Calculated properties

Q: What does HISS give for N3 Sc1 Y2(010) [Immm, #71] (7.1 Å film) (remark: doubtful: it includes the strain energy of another functional's geometry)?
A: The surface energy γ is 1.18 J/m2.

Q: What does DFT-PBEsol give for skutterudite PrRu₄As₁₂?
A: The electronic density of states near the Fermi level (within about 0.4 eV) is 0.760 states/eV per atom, the spin polarization P close to the Fermi level is 46.97 % and the highest spin moment of any atom is 1.873 μB.